With GGA-PBEsol, we obtain for N substituting for O in BeCdO2 (space group I-42d) (12.5% N) a net spin moment of the cell of 1 μB and a largest spin moment on one atom of 0.464 μB.
Calculations on a (001)-oriented surface of MnMgF4 (space group C2/c) (film thickness 7.3 Å) with r²SCAN yield a largest spin moment on one atom of 4.327 μB.
With GGA-PBEsol, we obtain for the (001) surface of PdGa (space group P213) (9.8 Å film) a surface energy of 1.3 J/m2.
With r²SCAN, we obtain for BaBF5 (space group Amm2) (remark: doubtful) a hole mass (harmonic mean over directions) of 3.691 m_e.
With HSE, we obtain for a (100)-oriented surface of CuAuNi2 (space group I-4m2) (film thickness 5.5 Å) (remark: doubtful) a magnetic moment of 0.5 μB/atom.
Calculations on Sc5TeSe5 (space group P-1) with HSE12s yield a density of states within about 0.4 eV of the Fermi level of 0.369 states/eV per atom.
With HSE, we obtain for Zn11NiMg (space group P-1) (remark: doubtful: the k-mesh, or the interpolation on it, may be too coarse) a density of states within about 0.4 eV of the Fermi level of 0.240 states/eV per atom.
Calculations on Ga3AuHf3 (space group C2/m) with r²SCAN yield a lattice constant a of 10.19 Å, a lattice constant b of 4.015 Å, a lattice constant c of 13.16 Å, a density of 12.27 g/cm³, a mean distance to the nearest neighbour of 2.608 Å and a β of the conventional cell of 108.7 °.
Calculations on the (11-20) surface of BaTlAs (space group P3m1) (11.5 Å film) with HISS+SOC yield an ionization potential of 3.7 eV.
With r²SCAN+D3(BJ), we obtain for a sheet of Hf2ZrS4Se2 (space group Cm) (1 layer) a cleavage energy of 0.3 J/m2.
Calculations on a sheet of HfZrS2Te2 (space group C2/m) (1 layer) with MS-PBEl yield a density of states within about 0.2 eV of the Fermi level of 0.122 states/eV per atom.
With BEEF-vdW, we obtain for a neutral Sr vacancy (V_Sr) in AlCa2Sr (space group P4/mmm) (32 atoms/cell) a density of states within about 0.4 eV of the Fermi level of 0.983 states/eV per atom.
With HISS, we obtain for a (100)-oriented surface of GaZn2NO2 (space group Cmc2_1) (film thickness 14.4 Å) a calculated smallest direct gap of 3.591 eV.
With r²SCAN, we obtain for LaY3Ni14 (space group R3m) a volume of 14 Å³/atom.
With ωB97X, we obtain for ZnCdGe2As4 (space group I-4) a calculated widest gap near the Fermi level of 4.492 eV and a calculated gap between filled and empty levels of 4.492 eV.
Calculations on a Rh dopant on an Ir site (Rh_Ir) in IrMo3 (space group Pm-3n) (on 1 of 8 sublattice sites) with HSE yield a substitution energy of 0.4 eV.
Calculations on a (101)-oriented surface of tantalum diarsenide (space group I4/mmm) (film thickness 9.5 Å) with LDA (VWN) (remark: doubtful) yield a density of states within about 0.2 eV of the Fermi level of 0.466 states/eV per atom.
Calculations on Pb2Ag3CuTe6 (space group P1) with PET-MAD-S 1.6 (machine-learned potential) yield a transverse speed of sound in a polycrystal of 1.085 km/s and an elastic Debye temperature of 113.7 K.
Calculations on the (10-10) surface of FeCoNi2 (space group P-3m1) (8.5 Å film) with LDA yield a work function of 5.0 eV.
Calculations on PtNiRu6W4 (space group P1) with HSE yield a formation energy of 0.1 eV/atom.
Calculations on MnNbLaGe2 (space group I-4m2) with BEEF-vdW (remark: doubtful: it includes the strain energy of another functional's geometry) yield a formation energy of -0.5 eV/atom.
Calculations on a (001)-oriented surface of CoPTe (space group P2_13) (film thickness 8.6 Å) with r²SCAN yield a mean distance to the nearest neighbour of 2.292 Å, a distance between the film's outermost nuclei of 7.424 Å and a shortest distance between two atoms of 2.149 Å.
With GGA-PBEsol, we obtain for a (010)-oriented surface of AlAuPr (space group Pnma) (film thickness 4.5 Å) a mean distance to the nearest neighbour of 2.729 Å, a distance between the film's outermost nuclei of 2.521 Å and a shortest distance between two atoms of 2.597 Å.
Calculations on Hg3Zn5Be2Te10 (space group Pm) with GGA-PBEsol yield an onset of strong absorption (10 per μm) of 1.928 eV, a reflectance at 589 nm of 37.85 %, a refractive index at 589 nm of 4.023, an extinction coefficient at 589 nm of 0.813, a refractive index at 193 nm of 1.218 and an extinction coefficient at 193 nm of 2.370.